DFT results

Mg on Si's site next to interstitial H in alpha-quartz SiO2 [P3221] (charge 0, spin 1/2, about C1 symmetry, nucleus: O with 1 Si at 1.61 Å and 1 Mg at 1.89 Å, with the most spin) was studied in HSE06, where its principal ¹⁷O hyperfine value (smallest in size) equals 44.6 MHz, its principal ¹⁷O hyperfine value (middle in size) equals 46.0 MHz, its principal ¹⁷O hyperfine value (largest in size) equals -183 MHz and its core-polarization part of the isotropic ¹⁷O hyperfine coupling equals 63.8 MHz.

A vacancy of O next to a vacancy of O in monoclinic HfO2 [P21/c] (charge -3, spin 1/2, on the O site with 4 Hf at a mean 2.20 Å and the O site with 4 Hf at a mean 2.20 Å, about Ci symmetry, nucleus: O with 3 Hf at 2.03 to 2.12 Å, 5.14 Å from the atom with the most spin, mean of 2 alike) was studied in HSE06, where its principal ¹⁷O hyperfine value (smallest in size) equals -2.04 MHz, its principal ¹⁷O hyperfine value (middle in size) equals -2.33 MHz, its principal ¹⁷O hyperfine value (largest in size) equals -4.01 MHz and its core-polarization part of the isotropic ¹⁷O hyperfine coupling equals 0.21 MHz.